Computed values

Hg₂Mo₃I₈ (mercury molybdenum iodide) [P1̄]
functional: r²SCAN+rVV10
weighted surface energy γ̄ (Wulff shape): 0.15 J m-2
percentage area of the main crystallographic form in the equilibrium habit: 35 %
Wulff shape flatness: 1.35
elongation of the equilibrium morphology: 1.16
sphericity of the Wulff shape: 0.86
E_form (5 nm NP): -0.330 eV per atom

Na₂TiO₃ (sodium titanium oxide) [Cmc2₁]
functional: r²SCAN
net magnetic moment μ: 0.00 μB per atom

BeSe [P63mc], As on Se's site
functional: the study of a defect (r²SCAN+rVV10, along one configuration coordinate)
defect Huang-Rhys factor S: 7.4
RT width of the acceptor PL band: 0.42 eV

CsSbO₂ [C2/c]
functional: r²SCAN+rVV10
volumetric mass density: 5.16 g/cm^3
E_hull (compound itself excluded from the hull): -39 meV atom⁻¹
atomization energy per atom: 4.00 eV per atom

Lu₆V₅SiO₂₄ [I4̄m2]
functional: r²SCAN+U
bulk modulus B_0: 150 GPa

Zn₂TiSnN₄ (zinc titanium tin nitride) [Pmn2₁]
functional: r²SCAN
shear modulus: 66 GPa
Young's modulus (Y): 175 GPa

LiTaAl2 [P4/mmm]
functional: r²SCAN
atomization energy per atom: 4.33 eV per atom
D(E_F): 0.234 per eV per atom

Ni-Ga-Al compound Ni₄GaAl₃ [Im3̄m], (110) slab
functional: RPBE
remark: on the NiAl side of (110), next to Al and Ni
RPBE dissociative adsorption energy of H₂ (adjacent fragments): -0.22 eV